HSE06 gives a magnesium-on-aluminum substitution (MgAl) in AlHg₂CuTe₄ (Pmn2₁) a charge-state transition level (0/-1) referenced to the VBM of 0.03 eV and a charge-state transition level (0/-1) under the CBM of 0.98 eV.
r²SCAN with HSE06 band edges gives the oxygen vacancy (VO) in BaAl₂O₇B₂ (R32) (Wyckoff site 18f, x = 0.03, y = 0.57, z = 0.93, optimal growth conditions for forming this defect) a charge-state +2 formation energy (EF at the VB maximum) of -3.11 eV, a charge-state +1 formation energy (EF at the VB maximum) of -0.34 eV, a charge-state 0 formation energy (EF at the VB maximum) of 2.11 eV, a charge-state -1 formation energy (EF at the VB maximum) of 8.16 eV and a charge-state -2 formation energy (EF at the VB maximum) of 15.22 eV.
r²SCAN+rVV10 with HSE06 band edges predicts that a germanium-on-arsenic substitution (GeAs) in arsenic triselenide (P1̄) (2i site, fractional coordinates 0.06, 0.13, 0.16, growth regime where this defect forms most readily) (remark: further charges may be stable) has a charge-state +1 formation energy (EF at the VB maximum) of 1.35 eV, a charge-state 0 formation energy (EF at the VB maximum) of 0.95 eV and a charge-state -1 formation energy (EF at the VB maximum) of 1.53 eV.
r²SCAN predicts that the (110) surface of LuCu2O4 (C2/c) (ending in half a plane of Cu over LuO) has a work function of 5.34 eV.
r²SCAN+rVV10 gives CaTi8Se16 (P-3m1) a geometric thickness of one layer (without vdW radii) of 10.12 Å, a strain ε of the layer when freed from the bulk of 0.0 %, a bulk interlayer spacing of 13.10 Å and a min. interlayer contact length of 3.63 Å.
r²SCAN+rVV10 gives TbKCs₂Cl₆(100) (Fm3̄m) (top layer half a layer of Cs, then Cl, from the bulk band edges) (remark: 4f levels left out) an ionization potential (IP) of 6.49 eV.
DD-RSH-CAM gives a hafnium interstitial (Hfᵢ) in α-NaFeO2-type HfSrN₂ (remark: further charges may be stable) a charge-state transition level (+4/+3) referenced to the VBM of 1.26 eV, a charge-state transition level (+4/+3) under the CBM of 0.02 eV, a charge-state transition level (+3/+2) referenced to the VBM of 1.27 eV, a charge-state transition level (+3/+2) under the CBM of 0.00 eV, a charge-state transition level (+2/+1) referenced to the VBM of 1.27 eV and a charge-state transition level (+2/+1) under the CBM of 0.00 eV.
HSE06 gives Mg₂Ag₂SeO₆(001) (C2/m) (top layer half a layer of Ag, then 3 O, from the bulk band edges) an electron affinity of 1.53 eV.
r²SCAN+rVV10 gives molybdenum ditelluride(0001) (P6̄m2) (top layer Te, then Mo) a surface energy of 0.12 J/m^2.
r²SCAN predicts that AlCa₃P₃(100) (Pnma) (top layer P, then Ca, from the bulk band edges) has an ionization potential (IP) of 3.54 eV.
r²SCAN predicts that a dilute Al dopant in In₃Rh₂Ti₃ (P6̄2m) (remark: it replaces In) has an enthalpy of solution at saturation of 0.76 eV and a volume change of -4.7 Å³ per solute atom.
r²SCAN+rVV10 predicts that the (110) surface of Ag2FeSnSe4 (Pmn21) (ending in FeSe over Se, from the bulk band edges) has an ionization potential (IP) of 5.16 eV.
r²SCAN+rVV10 gives stannous fluoride (C2/m) a monolayer electron affinity of 1.68 eV, a geometric thickness of one layer (without vdW radii) of 2.08 Å, a bulk interlayer spacing of 4.41 Å and a min. interlayer contact length of 3.23 Å.
r²SCAN gives Pd₄Si(001) (Cmmm) (top layer half a layer of Pd, then Pd₂Si) a tensile surface stress τ averaged over in-plane directions of 1.5 N/m.
r²SCAN with HSE06 band edges gives a lithium-on-magnesium substitution (LiMg) in WMg₃O₆ (R3̄) (in the growth environment that most promotes this defect) a charge-state 0 formation energy (EF at the VB maximum) of 1.49 eV and a charge-state -1 formation energy (EF at the VB maximum) of 2.93 eV.
r²SCAN+rVV10 with HSE06 band edges predicts that a cobalt-on-magnesium substitution (CoMg) in ordered Mg₀.₅Cd₀.₅Se (R3m) (in the growth environment that most promotes this defect) has a charge-state +2 formation energy (EF at the VB maximum) of 1.11 eV, a charge-state +1 formation energy (EF at the VB maximum) of 0.22 eV, a charge-state 0 formation energy (EF at the VB maximum) of 0.26 eV and a charge-state -1 formation energy (EF at the VB maximum) of 2.68 eV.
r²SCAN+rVV10 predicts that EuLiSb(101) (Pnma) (top layer Sb, then 2 Eu) has a local magnetic moment of the topmost Eu atoms of 6.92 Bohr magnetons.
r²SCAN predicts that RhCrTi₂(001) (P4/mmm) (top layer half a layer of Rh, then Ti) has a work function of 3.92 eV.
r²SCAN gives AlCd₂AgS₄(110) (I4̄2m) (top layer S, then 2 Cd, from the bulk band edges) an ionization potential (IP) of 6.23 eV.
HSE06 gives Dy on K's site in KBH4 (P42/nmc) (remark: 4f levels left out) a charge-state transition level (+2/+1) referenced to the VBM of 4.81 eV, a charge-state transition level (+2/+1) under the CBM of 2.60 eV, a charge-state transition level (+1/0) referenced to the VBM of 6.07 eV, a charge-state transition level (+1/0) under the CBM of 1.33 eV, a charge-state transition level (0/-1) referenced to the VBM of 7.31 eV and a charge-state transition level (0/-1) under the CBM of 0.09 eV.
r²SCAN gives β-cadmium diphosphide(101) (P4₃2₁2) (top layer CdP, then P, from the bulk band edges) an electron affinity of 3.64 eV.
r²SCAN+rVV10 predicts that AlZn₂CuTe₄ (I4̄2m) has a calculated bandgap energy of 1.69 eV.
r²SCAN with HSE06 band edges gives an iron-on-arsenic substitution (FeAs) in sinnerite (Cu₆As₄S₉) (Wyckoff position 1a (0.87, 0.29, 0.37)) (remark: further charges may be stable) a spectral width of the emission at T = 300 K (h⁺ capture, initial q = -2) of 0.24 eV.
HSE06 predicts that the oxygen vacancy (VO) in Sc₂Pr₂BaO₇ (P4₂/mnm) (8j, frac. coords. 0.31 0.31 0.29) (remark: further charges may be stable; 4f levels left out) has a charge-state transition level (+2/+1) referenced to the VBM of 3.13 eV, a charge-state transition level (+2/+1) under the CBM of 2.05 eV, a charge-state transition level (+1/0) referenced to the VBM of 4.00 eV and a charge-state transition level (+1/0) under the CBM of 1.18 eV.
r²SCAN predicts that Sc₄GeTe₃(201) (Cmmm) (top layer Sc, then Sc₂GeTe₃) has a work function of 3.52 eV.
HSE06 gives the gallium vacancy (VGa) in ordered Ga₀.₅Al₀.₅N (Pmc2₁) a charge-state transition level (-2/-3) referenced to the VBM of 2.80 eV and a charge-state transition level (-2/-3) under the CBM of 1.58 eV.
HSE06 gives a fluorine-on-tellurium substitution (FTe) in barium telluride (P6₃/mmc) a charge-state transition level (+1/0) referenced to the VBM of 1.95 eV and a charge-state transition level (+1/0) under the CBM of 0.06 eV.
r²SCAN with HSE06 band edges predicts that an iron-on-tin substitution (FeSn) in SnTiO₄ (Cm) (Wyckoff position 2a (0.68, 0, 0.65)) (remark: further charges may be stable) has a N_unpaired (q = +1) of 3, a N_unpaired (q = 0) of 4, a N_unpaired (q = -1) of 5 and a N_unpaired (q = -2) of 4.
r²SCAN predicts that barium selenate(001) (Pnma) (top layer O, then O and Ba) has a surface energy of 0.40 J/m^2.
HSE06 predicts that Pr on Sr's site in SrZnPF (P4/nmm) (remark: further charges may be stable; 4f levels left out) has a charge-state transition level (+1/0) referenced to the VBM of 1.70 eV and a charge-state transition level (+1/0) under the CBM of 0.02 eV.
r²SCAN predicts that Ti₅Si₂C₃(0001) (R3̄m) (top layer Ti, then C and, on the other side, top layer Si, then Ti and C) has an average surface formation energy of 2.81 J/m^2 and an average tensile surface stress (τ11 + τ22)/2 of -0.3 N/m.
r²SCAN gives the (201) surface of Sr3La4O9 (Cc) (ending in SrO over Sr, from the bulk band edges) an ionization potential (IP) of 3.33 eV.